{"formula": "Ba1 N2 Ta1", "sg": "R-3m, no. 166", "xc": "r²SCAN", "formation energy [eV/atom]": -1.1}
{"formula": "Hf1 Nb1 Pt1 Se6", "sg": "P3m1, no. 156", "xc": "GGA-PBEsol", "remark": "doubtful: it includes the strain energy of another functional's geometry", "formation energy [eV/atom]": -0.8}
{"formula": "Hf1 Nb1 Se6 Ti1", "sg": "R3, no. 146", "xc": "HSE06+D3(BJ)", "formation energy [eV/atom]": -1.2}
{"formula": "N1 P1 S1", "sg": "P32, no. 145", "xc": "HSE", "remark": "doubtful: it includes the strain energy of another functional's geometry", "formation energy [eV/atom]": -0.1}
{"formula": "Hg1 Ni1 Rh1 Sc1", "sg": "F-43m, no. 216", "xc": "PET-OMat-S (machine-learned potential)", "formation energy [eV/atom]": -0.4}
{"formula": "Hf5 Ta2", "sg": "I4/mmm, no. 139", "xc": "GGA-PBEsol", "formation energy [eV/atom]": 0.1}
{"formula": "K2 O4 Rb1 Re1", "sg": "I-4, no. 82", "xc": "r²SCAN", "formation energy [eV/atom]": -1.8}
{"formula": "Al3 As1 P2", "sg": "Imm2, no. 44", "xc": "r²SCAN+D3(BJ)", "remark": "doubtful: it includes the strain energy of another functional's geometry", "formation energy [eV/atom]": -0.7}
{"formula": "Ag1 Mo6 Pt1", "sg": "Pm-3, no. 200", "xc": "HSE", "remark": "doubtful: it includes the strain energy of another functional's geometry", "formation energy [eV/atom]": 0.2}
{"formula": "Ca4 Co2 N4 Ni1 Pt1", "sg": "Fmmm, no. 69", "xc": "OFR2", "formation energy [eV/atom]": -0.8}
{"formula": "Ni3 Zr5", "sg": "P4/mmm, no. 123", "xc": "HSE", "formation energy [eV/atom]": -0.2}
{"formula": "Bi2AsSe2", "sg": "C2/m", "xc": "TM", "formation energy [eV/atom]": -0.3}
{"formula": "Br5 Ca2 I3 Sr2", "sg": "Cm, no. 8", "xc": "r²SCAN+D3(BJ)", "formation energy [eV/atom]": -2.4}
{"formula": "Au3 In2 Sb5", "sg": "R3m, no. 160", "xc": "rev-vdW-DF2", "remark": "doubtful: it includes the strain energy of another functional's geometry", "formation energy [eV/atom]": 0.2}
{"formula": "Ga1 Ge1 Ni1", "sg": "P4/nmm, no. 129", "xc": "GGA-PBEsol", "formation energy [eV/atom]": -0.3}
{"formula": "Co1 In1 Sc2", "sg": "P4/mmm, no. 123", "xc": "GGA-PBEsol", "formation energy [eV/atom]": -0.4}
{"formula": "Ag1 As1 Cu2 O4", "sg": "I-42m, no. 121", "xc": "MACE-MPA-0 (machine-learned potential)", "remark": "doubtful: it relaxed to a cell whose proportions differ from the given one's by over 8%", "formation energy [eV/atom]": -0.8}
{"formula": "Al5 Co2 Ru3", "sg": "P4/mmm, no. 123", "xc": "HSE", "formation energy [eV/atom]": -0.7}
{"formula": "Lu1 Sb1 Te1 Y1", "sg": "C2/m, no. 12", "xc": "PET-OMAD-S (machine-learned potential)", "formation energy [eV/atom]": -1.2}
{"formula": "MnNi4", "sg": "Immm", "xc": "HSE", "remark": "doubtful: it relaxed to a cell whose proportions differ from the given one's by over 8%", "formation energy [eV/atom]": -0.2}
{"formula": "wurtzite HgSe", "sg": "P63mc", "lab value": "HgSe (α, F-43m): formation enthalpy -60 kJ/mol, or -0.311 eV/atom (298.15 K, third-law evaluation, gas flow vapour pressure)", "xc": "GGA-PBEsol", "formation energy [eV/atom]": -0.2}
{"formula": "Au1 Rh3", "sg": "P-6m2, no. 187", "xc": "GGA-PBEsol", "formation energy [eV/atom]": 0.2}
{"formula": "Na3 Nb1 S2 Se2", "sg": "Fmm2, no. 42", "xc": "HSE", "formation energy [eV/atom]": -1.1}
{"formula": "ordered ZnS0.2Se0.8", "sg": "I-4, no. 82", "xc": "r²SCAN", "formation energy [eV/atom]": -0.9}
{"formula": "Cd3 S4 Te1 Zn2", "sg": "Imm2, no. 44", "xc": "r²SCAN+SOC", "remark": "doubtful: it includes the strain energy of another functional's geometry", "formation energy [eV/atom]": -0.8}
{"formula": "InAl3N2As2", "sg": "P3m1", "xc": "r²SCAN-L", "formation energy [eV/atom]": -0.5}
{"formula": "Cd1 Zn2 Zr1", "sg": "F-43m, no. 216", "xc": "HSE", "remark": "doubtful: it includes the strain energy of another functional's geometry", "formation energy [eV/atom]": 0.0}
{"formula": "Sr2IrNiO6", "sg": "I4/m", "xc": "r²SCAN", "formation energy [eV/atom]": -1.9}
{"formula": "Al2 Cu1 Ga1", "sg": "Cmcm, no. 63", "xc": "r²SCAN+rVV10", "formation energy [eV/atom]": 0.0}
{"formula": "Ge1 Hf2", "sg": "I4/mcm, no. 140", "xc": "MACE-MPA-0 (machine-learned potential)", "formation energy [eV/atom]": -0.7}
{"formula": "Ta5Rh", "sg": "P4/mmm", "xc": "PET-OMat-S (machine-learned potential)", "formation energy [eV/atom]": -0.2}
{"formula": "Ca2 In2 La4 O1 S1", "sg": "I4/mmm, no. 139", "xc": "HSE", "formation energy [eV/atom]": -1.3}